Relaxed structures from a DFT study of N on Se's site next to a vacancy of Se in ZnSe (F-43m)

They can include metastable forms and reference structures, such as a clean host or a free molecule. Learned potentials proposed many of the starting structures, and made any amorphous part.

A periodic cell (NSe126Zn128, charge +1), relaxed in r2SCAN:
255
Lattice="-11.333 11.333 11.333 11.333 -11.333 11.333 11.333 11.333 -11.333" pbc="T T T"
Zn 8.506 11.334 -8.501
Se 9.928 7.093 -7.095
Se 7.088 9.915 -7.087
Zn 8.499 8.508 -5.666
Zn 14.171 8.492 -5.675
Zn 5.669 11.336 -5.666
Zn 8.494 14.164 -5.661
Zn 5.662 16.986 -5.661
Se 12.744 7.047 -4.284
Se 7.087 7.078 -4.255
Se 4.254 9.916 -4.254
Se 9.919 9.915 -4.255
Se 4.248 4.256 -4.249
Se 9.956 4.263 -4.236
Se 7.073 12.754 -4.241
Se 4.247 15.577 -4.246
Zn 11.339 8.487 -2.857
Zn 5.621 2.843 -2.789
Zn 11.333 2.812 -2.78
Zn 2.826 5.685 -2.826
Zn 8.503 5.7 -2.803
Zn 14.173 5.663 -2.846
Zn 5.664 8.505 -2.832
Zn 2.842 11.324 -2.822
Zn 8.498 11.336 -2.837
Zn 5.642 14.16 -2.81
Zn 2.824 16.955 -2.795
Se 4.233 1.407 -1.4
Se 9.917 1.419 -1.381
Se 15.602 1.427 -1.405
Se 1.416 4.256 -1.415
Se 7.081 4.256 -1.416
Se 12.756 4.252 -1.414
Se 4.245 7.096 -1.413
Se 9.927 7.093 -1.408
Se 7.086 9.916 -1.421
Se 12.749 9.907 -1.432
Se 1.406 9.996 -1.351
Se 4.226 12.746 -1.393
Se 1.447 15.512 -1.362
Se 7.078 15.577 -1.414
Se 4.245 18.405 -1.413
Se 1.413 21.241 -1.414
Zn 5.661 -0.004 0.015
Zn 11.347 -0.015 0.027
Zn 17.016 -0.006 0.006
Zn 2.82 2.842 0.012
Zn 8.484 2.85 0.028
Zn 14.178 2.839 0.011
Zn 0.011 5.68 0.009
Zn 5.658 5.685 0.007
Zn 11.335 5.667 0.009
Zn 2.841 8.545 -0.008
Zn 8.493 8.51 0.006
Zn 14.163 8.495 -0.012
Zn 5.655 11.324 -0.009
Zn 11.33 11.328 -0.013
Zn 8.498 14.16 0
Zn 5.628 16.955 0.009
Zn 2.829 19.821 0.003
Zn 0.336 11.675 0.2
Zn 2.67 13.886 0.162
N 1.502 12.775 1.33
Se 1.412 1.415 1.421
Se 7.077 1.416 1.423
Se 12.758 1.42 1.421
Se 18.424 1.419 1.417
Se -1.412 4.253 1.411
Se 4.248 4.256 1.416
Se 9.91 4.263 1.424
Se 15.599 4.264 1.414
Se 1.417 7.112 1.416
Se 7.06 7.112 1.421
Se 12.753 7.086 1.416
Se 9.92 9.92 1.415
Se -1.299 10.011 1.38
Se 4.184 9.996 1.427
Se 7.08 12.75 1.408
Se -1.34 15.485 1.443
Se 4.194 15.512 1.385
Se 1.418 18.393 1.415
Zn 0.588 14.176 2.244
Zn 2.632 11.675 2.496
Zn 11.334 -2.834 2.839
Zn 2.839 0.003 2.836
Zn 8.498 -0.002 2.839
Zn 14.179 -0.005 2.836
Zn -0.003 2.835 2.836
Zn 5.66 2.84 2.839
Zn 11.329 2.835 2.836
Zn 17.003 2.834 2.831
Zn 2.823 5.68 2.822
Zn 8.482 5.689 2.835
Zn 14.161 5.659 2.83
Zn -0.013 8.509 2.846
Zn 11.327 8.499 2.832
Zn 5.622 8.563 2.812
Zn 8.497 11.345 2.823
Zn 5.658 14.18 2.821
Zn -2.749 16.985 2.816
Zn 2.858 16.97 2.82
Zn 0.023 19.841 2.81
Se 1.452 10.011 4.131
Se 15.573 -4.24 4.239
Se 1.421 -1.418 4.248
Se 12.75 -1.413 4.246
Se 9.915 1.417 4.248
Se 15.589 1.418 4.246
Se 12.75 4.248 4.249
Se -4.247 4.254 4.248
Se 1.422 4.253 4.245
Se 7.081 4.255 4.25
Se -1.406 7.073 4.239
Se 4.249 7.098 4.23
Se 7.079 9.926 4.238
Se 4.203 12.728 4.16
Se 1.389 15.485 4.172
Se 4.245 18.399 4.245
Se 9.915 -4.247 4.251
Se 7.082 -1.422 4.25
Se -1.42 1.419 4.252
Se 4.258 1.414 4.257
Se 9.915 7.086 4.251
Se 15.575 7.074 4.258
Se -4.266 9.905 4.275
Se 12.747 9.908 4.257
Zn 2.844 8.54 5.602
Zn 5.635 11.346 5.613
Zn 2.892 14.166 5.599
Zn 0.017 16.984 5.581
Zn 11.331 -5.644 5.684
Zn 16.968 -5.633 5.663
Zn 8.508 -2.825 5.672
Zn 14.16 -2.823 5.672
Zn 0.001 0.001 5.659
Zn 5.682 0.001 5.677
Zn 11.342 0.012 5.668
Zn 2.838 2.835 5.663
Zn 8.501 2.836 5.666
Zn 14.166 2.827 5.668
Zn 0.014 5.659 5.671
Zn 5.664 5.679 5.657
Zn 11.332 5.666 5.666
Zn -2.82 8.445 5.652
Zn 8.494 8.508 5.658
Zn 14.15 8.483 5.679
Zn 11.326 11.331 5.668
Zn 0.36 10.986 5.985
Zn -3.189 14.512 6.022
Se 9.916 -7.078 7.085
Se 7.088 -4.245 7.084
Se 12.744 -4.221 7.106
Se 4.253 -1.423 7.08
Se 9.927 -1.407 7.086
Se 1.416 1.419 7.075
Se 7.108 1.411 7.101
Se 12.757 1.417 7.086
Se 9.92 4.247 7.082
Se -1.415 4.254 7.08
Se 4.254 4.258 7.076
Se -4.251 7.083 7.084
Se 1.427 7.12 7.052
Se 7.082 7.088 7.078
Se 12.753 7.059 7.104
Se -7.089 9.91 7.088
Se -1.442 9.905 7.099
Se 4.243 9.93 7.066
Se 9.915 9.911 7.084
Se -4.281 12.713 7.113
Se 7.064 12.744 7.057
Se 1.447 12.787 7.096
Se 4.249 15.576 7.069
Zn 11.326 -8.493 8.505
Zn 8.508 -5.654 8.502
Zn 5.678 -2.828 8.5
Zn 11.354 -2.77 8.543
Zn 2.826 -0.006 8.483
Zn 8.552 0.013 8.531
Zn 0.001 2.833 8.495
Zn 5.677 2.836 8.487
Zn 11.344 2.847 8.507
Zn -2.839 5.653 8.503
Zn 2.838 5.684 8.482
Zn 8.503 5.666 8.488
Zn -5.675 8.487 8.508
Zn 0.009 8.465 8.531
Zn 5.666 8.505 8.488
Zn 11.332 8.489 8.5
Zn 2.872 11.339 8.53
Zn 8.489 11.334 8.484
Zn 5.679 14.169 8.489
Zn -2.82 11.339 8.564
Se 7.089 -7.075 9.912
Se 4.253 -4.249 9.907
Se 9.936 -4.235 9.917
Se 7.099 -1.403 9.923
Se -1.414 1.418 9.909
Se 4.237 1.427 9.896
Se 7.096 4.243 9.917
Se 1.419 4.265 9.9
Se -1.425 7.074 9.923
Se 4.258 7.084 9.912
Se 9.92 7.066 9.92
Se -4.256 9.91 9.922
Se 1.422 9.919 9.915
Se 7.085 9.91 9.912
Se 9.909 12.747 9.907
Se 10.006 1.396 9.962
Zn 8.503 -8.498 11.327
Zn 5.684 -5.65 11.327
Zn 8.563 -2.793 11.322
Zn 5.636 0.005 11.294
Zn 2.822 2.839 11.321
Zn 8.566 2.833 11.273
Zn 11.346 5.637 11.307
Zn 0.002 5.659 11.337
Zn 5.678 5.663 11.325
Zn -2.847 8.483 11.349
Zn 2.844 8.495 11.335
Zn 8.507 8.492 11.327
Se 7.114 -4.213 12.739
Se 4.251 -1.414 12.744
Se 1.411 1.42 12.74
Se 7.07 1.454 12.719
Se -1.416 4.248 12.748
Se 4.247 4.252 12.743
Se -4.272 7.059 12.745
Se 1.416 7.086 12.745
Se 4.265 9.907 12.749
Se 9.917 9.915 12.744
Se 7.116 7.047 12.754
Se -7.087 9.908 12.753
Se -1.424 9.908 12.752
Zn 8.181 -0.347 13.806
Zn 8.494 -5.674 14.151
Zn 5.635 -2.868 14.157
Zn 2.805 -0.015 14.152
Zn -0.004 2.835 14.169
Zn 5.612 2.812 14.166
Zn -2.834 5.666 14.166
Zn 2.823 5.667 14.164
Zn -5.667 8.489 14.167
Zn 5.69 8.487 14.16
Se 7.068 4.263 15.542
Se -1.415 1.417 15.584
Se 4.213 1.419 15.582
Se -4.249 4.247 15.578
Se 1.408 4.263 15.589
Zn 5.602 0.006 16.985
Zn -2.834 2.836 16.998
Zn 2.805 2.85 17.014
Zn -5.655 5.666 16.996
Se 1.41 1.416 18.422
Zn 2.818 -0.004 19.838
Zn -0.004 0.003 22.66

A periodic cell (NSe126Zn128, charge +1), relaxed in HSE06:
255
Lattice="-11.402 11.402 11.402 11.402 -11.402 11.402 11.402 11.402 -11.402" pbc="T T T"
Zn 8.563 11.399 -8.561
Se 12.824 9.978 -7.131
Zn 8.562 8.519 -5.755
Zn 8.548 14.246 -5.7
Se 10.01 4.308 -4.262
Se 7.138 7.119 -4.292
Se 12.818 7.125 -4.291
Se 9.969 9.958 -4.302
Se 7.12 12.826 -4.276
Zn 14.247 5.708 -2.864
Zn 5.704 8.552 -2.862
Zn 11.403 8.565 -2.862
Zn 8.551 11.391 -2.867
Zn 5.69 14.252 -2.852
Zn 11.379 2.849 -2.798
Zn 5.661 2.86 -2.816
Zn 8.555 5.742 -2.818
Se 4.263 1.417 -1.417
Se 9.977 1.426 -1.39
Se 15.688 1.437 -1.415
Se 7.126 4.282 -1.427
Se 12.827 4.281 -1.425
Se 18.517 4.276 -1.441
Se 4.274 7.136 -1.429
Se 9.986 7.147 -1.413
Se 7.118 9.98 -1.429
Se 4.259 12.831 -1.423
Se 9.973 12.82 -1.434
Se 7.117 15.675 -1.423
Se 4.263 18.525 -1.422
Zn 5.683 -0.013 0.015
Zn 11.417 -0.015 0.027
Zn 17.113 -0.006 0.008
Zn 22.795 -0.001 0
Zn 19.947 2.848 -0.013
Zn 2.84 2.854 0.005
Zn 8.534 2.865 0.027
Zn 14.251 2.853 0.009
Zn 5.694 5.713 0.003
Zn 11.406 5.713 0.01
Zn 17.096 5.698 -0.013
Zn 2.845 8.565 -0.007
Zn 8.544 8.569 0.006
Zn 5.692 11.41 -0.005
Zn 2.822 14.267 -0.029
Zn 5.688 17.101 0.002
Zn 2.804 19.916 0.008
Se 9.975 -1.431 1.431
Se 1.422 1.426 1.425
Se 7.116 1.419 1.427
Se 12.838 1.419 1.432
Se 18.532 1.429 1.425
Se 4.276 4.276 1.421
Se 9.978 4.285 1.429
Se 15.678 4.28 1.425
Se 1.425 7.126 1.42
Se 7.115 7.142 1.425
Se 12.839 7.142 1.422
Se -1.392 9.963 1.393
Se 4.238 10.012 1.431
Se 9.978 9.985 1.425
Se 7.123 12.829 1.42
Se 1.328 12.908 1.449
Se 4.251 15.681 1.422
Se 1.354 18.474 1.394
Zn 0.012 14.848 2.256
Zn -2.502 16.899 2.508
Zn 17.1 2.845 2.849
Zn 2.849 5.692 2.848
Zn 14.242 5.696 2.847
Zn 5.687 8.576 2.844
Zn 11.4 8.556 2.848
Zn 8.551 11.409 2.849
Zn 2.833 11.488 2.834
Zn 5.707 14.277 2.826
Zn 2.822 17.132 2.836
Zn 0.013 19.945 2.839
Zn 11.407 -2.856 2.857
Zn 5.69 -2.849 2.851
Zn 2.849 0 2.85
Zn 8.548 -0.001 2.857
Zn 14.273 -0.017 2.852
Zn 0 2.847 2.854
Zn 11.402 2.847 2.854
Zn 5.698 2.852 2.856
Zn 8.545 5.714 2.853
Zn -0.023 8.499 2.851
Se 1.44 9.96 4.239
Se 1.328 15.654 4.195
Se -1.447 18.481 4.184
Se 9.973 -4.267 4.283
Se 7.12 -1.425 4.277
Se 12.831 -1.426 4.276
Se 18.537 -1.429 4.264
Se -1.426 1.427 4.277
Se 4.277 1.425 4.277
Se 9.976 1.424 4.274
Se 15.679 1.424 4.276
Se 1.436 4.269 4.282
Se 7.13 4.276 4.272
Se 12.824 4.276 4.275
Se 18.518 4.274 4.282
Se -1.425 7.091 4.275
Se 4.286 7.116 4.264
Se 9.976 7.133 4.272
Se 15.665 7.118 4.284
Se -4.292 9.959 4.299
Se 7.122 9.982 4.272
Se 4.283 12.84 4.263
Se 4.259 18.526 4.272
Zn 2.833 14.268 5.615
Zn -0.002 17.162 5.631
Zn 11.402 -5.695 5.697
Zn 14.262 -2.851 5.692
Zn 2.849 -2.838 5.697
Zn 8.55 -2.834 5.712
Zn 0.001 -0.001 5.699
Zn 5.707 0.009 5.707
Zn 11.403 0.002 5.702
Zn 17.109 -0.006 5.692
Zn 2.871 2.849 5.719
Zn 8.563 2.86 5.704
Zn 14.251 2.851 5.701
Zn 0.015 5.674 5.716
Zn 5.711 5.693 5.707
Zn 11.393 5.701 5.702
Zn 17.085 5.686 5.714
Zn -2.844 8.489 5.687
Zn 2.888 8.516 5.698
Zn 14.236 8.548 5.707
Zn 8.553 8.555 5.702
Zn 5.707 11.402 5.701
Zn 11.398 11.397 5.706
Zn 5.692 17.108 5.693
Zn -3.205 14.618 6.023
Zn 0.349 11.042 6.061
Se 7.118 -4.272 7.123
Se 12.833 -4.271 7.12
Se 4.279 -1.42 7.127
Se 9.969 -1.399 7.145
Se 15.681 -1.426 7.121
Se 1.429 1.425 7.127
Se 7.135 1.437 7.13
Se 12.824 1.43 7.125
Se -1.427 4.27 7.131
Se 4.304 4.27 7.149
Se 9.976 4.284 7.129
Se 15.652 4.28 7.147
Se -4.283 7.122 7.131
Se 1.431 7.125 7.128
Se 7.124 7.131 7.122
Se 12.82 7.124 7.131
Se -7.128 9.977 7.127
Se 4.269 9.981 7.122
Se 9.979 9.968 7.135
Se -4.292 12.804 7.144
Se 7.122 12.831 7.121
Se 1.44 12.864 7.143
Se -7.092 15.689 7.096
Se 4.238 15.672 7.091
Se -1.46 9.944 7.159
Zn 11.4 -8.55 8.547
Zn 8.544 -5.707 8.534
Zn 14.267 -5.695 8.534
Zn 11.403 -2.839 8.539
Zn 14.251 0.004 8.539
Zn 8.552 11.401 8.548
Zn 5.687 14.259 8.527
Zn 5.705 -2.838 8.551
Zn 2.86 0.009 8.553
Zn 8.563 0.054 8.584
Zn 0.005 2.844 8.557
Zn 5.764 2.871 8.596
Zn 11.416 2.863 8.559
Zn -2.856 5.686 8.556
Zn 2.869 5.693 8.56
Zn 8.54 5.709 8.563
Zn 14.206 5.692 8.59
Zn -5.715 8.544 8.559
Zn 0.009 8.502 8.601
Zn 5.706 8.549 8.554
Zn 11.395 8.528 8.575
Zn -2.844 11.416 8.614
Zn 2.888 11.404 8.587
Se 12.839 -7.123 9.961
Se 4.274 -4.272 9.967
Se 9.986 -4.288 9.956
Se 1.431 -1.419 9.972
Se 7.138 -1.409 9.984
Se 12.818 -1.41 9.978
Se 4.287 1.446 9.976
Se 9.955 1.517 10.025
Se 1.43 4.275 9.979
Se 7.207 4.265 10.044
Se 12.756 4.307 10.032
Se -1.437 7.108 9.995
Se 4.288 7.121 9.982
Se 9.97 7.105 9.998
Se -4.283 9.973 9.981
Se 1.431 9.975 9.978
Se 7.124 9.981 9.972
Se 12.82 9.972 9.979
Zn 11.401 0.07 11.343
Zn 11.406 -5.711 11.391
Zn 8.556 -2.883 11.361
Zn 2.865 -2.833 11.396
Zn 0 0.004 11.396
Zn 5.735 0.064 11.387
Zn -2.849 2.847 11.396
Zn 2.862 2.862 11.412
Zn 0.007 5.687 11.416
Zn 5.747 5.709 11.394
Zn -2.856 8.547 11.417
Zn 2.869 8.543 11.41
Zn 8.54 8.541 11.394
Zn 8.901 3.193 11.607
Zn 11.114 5.541 11.562
N 10.008 4.364 12.74
Se 9.978 -7.13 12.818
Se 7.126 -4.274 12.821
Se 4.31 -1.395 12.816
Se 1.427 1.43 12.822
Se 7.216 1.54 12.789
Se -1.429 4.271 12.832
Se 4.304 4.276 12.827
Se -4.285 7.124 12.831
Se 1.43 7.124 12.828
Se 7.207 7.06 12.838
Se -7.152 9.956 12.823
Se 4.304 9.954 12.833
Se 9.976 9.973 12.82
Zn 8.196 -0.323 13.887
Zn 8.534 -5.728 14.238
Zn 5.661 -2.885 14.243
Zn 2.841 -0.005 14.238
Zn 2.862 5.691 14.241
Zn 5.764 8.507 14.232
Zn 0 2.847 14.256
Zn 5.709 2.836 14.267
Zn -2.849 5.707 14.255
Se 7.216 4.314 15.562
Se 1.428 -1.422 15.676
Se -1.425 1.423 15.68
Se 4.264 1.436 15.667
Se -4.279 4.281 15.676
Se 1.427 4.281 15.673
Se 4.287 7.127 15.657
Zn 5.735 5.716 17.039
Zn 5.645 0.015 17.089
Zn -2.851 2.852 17.096
Zn 2.841 2.866 17.108
Se 1.428 1.427 18.525
Se -1.425 4.275 18.52
Zn 2.834 -0.006 19.957
Se -1.426 1.429 21.372

A periodic cell (NSe126Zn128, charge -1), relaxed in HSE06:
255
Lattice="-11.402 11.402 11.402 11.402 -11.402 11.402 11.402 11.402 -11.402" pbc="T T T"
Se 7.13 9.969 -7.129
Se 12.827 9.973 -7.124
Zn 17.103 5.695 -5.691
Zn 8.563 8.534 -5.713
Zn 14.246 8.534 -5.696
Zn 5.703 11.397 -5.699
Se 7.147 7.092 -4.297
Se 12.806 7.072 -4.316
Se 4.283 9.965 -4.276
Se 9.979 9.969 -4.28
Se 7.115 12.831 -4.265
Zn 17.093 2.857 -2.858
Zn 8.583 5.599 -2.948
Zn 2.863 5.708 -2.857
Zn 14.25 5.695 -2.858
Zn 5.715 8.527 -2.866
Zn 11.405 8.517 -2.872
Zn 8.549 11.397 -2.853
Zn 2.85 11.38 -2.828
Zn 5.67 14.244 -2.82
Zn 2.836 17.053 -2.807
Se 9.965 7.076 -1.475
Se 4.285 1.435 -1.435
Se 21.369 1.429 -1.43
Se 1.423 4.296 -1.419
Se 7.136 4.27 -1.44
Se 12.817 4.266 -1.441
Se 4.273 7.137 -1.423
Se 7.126 9.965 -1.433
Se 12.826 9.962 -1.438
Se 4.245 12.819 -1.395
Se 1.456 15.603 -1.368
Se 7.122 15.67 -1.42
Se 4.263 18.512 -1.414
Se 1.402 10.064 -1.341
Zn 5.692 0.005 0.006
Zn 11.39 0.009 -0.006
Zn 22.796 0.004 0
Zn 8.556 2.846 -0.008
Zn 2.855 2.863 -0.005
Zn 14.254 2.856 -0.01
Zn 0.005 5.741 0.017
Zn 5.707 5.707 -0.013
Zn 11.399 5.697 -0.013
Zn 8.552 8.521 -0.03
Zn 2.854 8.598 -0.004
Zn 5.678 11.38 0
Zn 11.404 11.395 -0.007
Zn 8.547 14.243 0.005
Zn 5.657 17.053 0.014
Zn 2.844 19.946 0.006
Zn 2.662 13.941 0.188
Zn 0.28 11.71 0.292
Se 4.27 -1.426 1.432
Se 1.426 1.431 1.424
Se 7.121 1.433 1.43
Se 12.831 1.427 1.425
Se 18.518 1.424 1.411
Se -1.425 4.289 1.425
Se 4.269 4.296 1.427
Se 9.967 4.286 1.427
Se 15.689 4.292 1.414
Se 12.828 7.128 1.416
Se 1.41 7.18 1.44
Se 7.097 7.154 1.428
Se 9.972 9.964 1.407
Se 4.191 10.063 1.448
Se 7.118 12.825 1.421
N 1.49 12.852 1.36
Se -1.335 15.596 1.441
Se 4.218 15.603 1.394
Se 1.427 18.512 1.423
Se -1.376 10.218 1.548
Zn 0.553 14.237 2.298
Zn 2.558 11.71 2.569
Zn 14.259 -0.007 2.848
Zn 19.948 0.001 2.846
Zn 11.401 2.858 2.849
Zn 17.105 2.858 2.845
Zn 2.833 5.741 2.844
Zn 8.529 5.72 2.845
Zn 14.262 5.712 2.848
Zn 5.635 8.615 2.829
Zn 11.4 8.553 2.845
Zn 8.547 11.405 2.836
Zn 2.876 17.074 2.838
Zn 0.008 19.941 2.842
Zn 11.407 -2.849 2.852
Zn 2.85 0.004 2.857
Zn 8.55 0.003 2.852
Zn -0.001 2.861 2.851
Zn 5.693 2.865 2.852
Zn -2.839 5.731 2.858
Zn -0.008 8.658 2.858
Zn 5.674 14.259 2.852
Zn -2.806 17.008 2.882
Zn -2.607 11.639 3.287
Se 1.302 10.218 4.226
Se 4.208 12.815 4.193
Se 1.409 15.596 4.185
Se 9.977 -4.271 4.281
Se 7.126 -1.426 4.281
Se 12.845 -1.438 4.28
Se -1.428 1.428 4.278
Se 4.28 1.429 4.285
Se 9.977 1.43 4.278
Se 15.683 1.426 4.271
Se -4.272 4.286 4.271
Se 1.425 4.289 4.275
Se 7.105 4.301 4.283
Se 12.833 4.282 4.273
Se 9.971 7.131 4.275
Se -1.421 7.166 4.271
Se 4.216 7.2 4.278
Se -4.25 10.015 4.302
Se 7.114 9.988 4.264
Se 12.825 9.973 4.28
Se -4.132 15.514 4.311
Se 7.124 15.677 4.277
Se -1.414 18.509 4.263
Se 4.274 18.517 4.276
Zn -2.556 13.698 5.405
Zn -0.437 11.64 5.455
Zn 2.741 8.716 5.621
Zn 5.648 11.43 5.64
Zn 11.407 -5.682 5.722
Zn 14.282 -2.881 5.7
Zn 8.559 -2.841 5.716
Zn 0.004 0.002 5.706
Zn 5.712 0.004 5.719
Zn 11.416 0.003 5.705
Zn 14.247 2.841 5.705
Zn -2.858 2.856 5.707
Zn 2.849 2.862 5.703
Zn 8.54 2.861 5.702
Zn -0.008 5.73 5.688
Zn 11.397 5.701 5.703
Zn 17.095 5.698 5.705
Zn 5.659 5.75 5.686
Zn 14.244 8.535 5.712
Zn -2.873 8.555 5.723
Zn 8.536 8.561 5.693
Zn -5.709 11.384 5.731
Zn 2.834 14.216 5.667
Zn -5.604 17.001 5.669
Zn -0.032 17.008 5.656
Se 1.3 12.809 7.003
Se -1.461 15.514 6.982
Se 9.969 -7.101 7.147
Se 7.127 -4.265 7.14
Se 4.279 -1.432 7.134
Se 9.988 -1.414 7.138
Se 1.439 1.424 7.136
Se 7.146 1.424 7.15
Se 12.831 1.423 7.134
Se -1.421 4.286 7.122
Se 4.276 4.289 7.127
Se 9.975 4.275 7.128
Se 15.672 4.268 7.13
Se -4.289 7.115 7.139
Se 7.112 7.137 7.125
Se 12.828 7.102 7.146
Se 1.423 7.182 7.085
Se -1.452 10.015 7.099
Se 4.244 10.011 7.098
Se 9.971 9.976 7.126
Se -4.245 12.806 7.095
Se 7.102 12.826 7.106
Se -7.112 15.672 7.116
Se 4.254 15.662 7.108
Se 12.824 -4.248 7.155
Zn 0.005 2.858 8.549
Zn 2.841 5.739 8.523
Zn -0.011 8.59 8.516
Zn 5.672 8.574 8.528
Zn 2.764 11.436 8.469
Zn 8.533 11.406 8.54
Zn -5.668 14.243 8.518
Zn -0.002 14.252 8.503
Zn 11.4 -8.537 8.559
Zn 8.566 -5.652 8.593
Zn 5.724 -2.827 8.58
Zn 11.423 -2.787 8.617
Zn 2.874 0.003 8.575
Zn 8.612 0.028 8.604
Zn 5.708 2.857 8.561
Zn 11.399 2.857 8.578
Zn -2.855 5.697 8.559
Zn 8.541 5.695 8.551
Zn -5.715 8.538 8.565
Zn 11.399 8.545 8.551
Zn -8.558 11.407 8.56
Zn -2.881 11.384 8.558
Se 4.239 12.822 9.939
Se 7.125 -7.113 9.976
Se 4.279 -4.27 9.973
Se 9.974 -4.202 10.036
Se 7.154 -1.39 10.008
Se -1.422 1.426 9.971
Se 4.313 1.42 10.013
Se 10.059 1.413 10.044
Se 1.436 4.292 9.965
Se 7.144 4.26 9.998
Se -1.422 7.143 9.962
Se 4.279 7.132 9.973
Se 9.976 7.115 9.978
Se -4.293 9.963 9.996
Se 1.417 9.992 9.964
Se 7.118 9.97 9.973
Se 12.82 9.976 9.982
Se -1.43 12.827 9.966
Zn 8.549 -8.541 11.403
Zn 5.729 -5.663 11.411
Zn 2.863 -2.84 11.405
Zn 8.585 2.814 11.418
Zn 2.86 2.856 11.4
Zn 0.002 5.712 11.392
Zn 5.708 5.695 11.404
Zn 11.414 5.671 11.376
Zn -2.862 8.535 11.41
Zn 8.546 8.534 11.408
Zn 2.847 8.562 11.389
Zn 5.677 11.405 11.378
Zn 8.631 -2.686 11.511
Zn 5.783 0.035 11.488
Se 7.167 -4.22 12.829
Se 4.288 -1.41 12.835
Se 1.425 1.427 12.823
Se -1.423 4.282 12.821
Se 4.291 4.266 12.837
Se -4.296 7.102 12.826
Se 1.434 7.128 12.826
Se 7.166 7.072 12.848
Se -1.43 9.973 12.828
Se 4.288 9.962 12.828
Se 9.973 9.973 12.827
Se 7.248 1.407 12.952
Zn 5.722 8.517 14.249
Zn 5.736 -2.812 14.263
Zn 2.856 0.009 14.264
Zn 0.001 2.858 14.253
Zn 5.749 2.85 14.254
Zn -2.853 5.701 14.257
Zn 2.863 5.697 14.255
Zn -5.701 8.545 14.255
Se 4.29 -4.259 15.674
Se -1.428 1.43 15.677
Se 4.286 1.425 15.682
Se 1.423 4.286 15.687
Se 4.324 7.076 15.689
Zn -0.003 0.003 17.104
Zn 2.857 2.846 17.098
Zn -2.852 2.861 17.114
Se 4.255 -1.439 18.545
Se 1.42 1.433 18.533
